DFT results

## MoNbSe₈W₂ (No. 187)
GFN1-xTB (tight binding) results
lowest zone-center optical phonon frequency (negative if imaginary): 11.63 cm-1

## GeMgO₆Sc₂ (No. 14), at 10 GPa
DFT (PBEsol) results
lowest zone-center optical phonon frequency (negative if imaginary): 108.5 cm-1
average ε∞: 4.585
polarization-averaged long-wavelength refractive index: 2.141

## zinc blende gallium arsenide (No. 216), -2% biaxial strain in the (110) plane
Tersoff (force field) results
lowest zone-center optical phonon frequency (negative if imaginary): 355.5 cm-1

## S₃SeZr₂ (No. 156)
PET-OMAD-S+D3(BJ) (machine-learned potential) results
lowest zone-center optical phonon frequency (negative if imaginary): 40.63 cm-1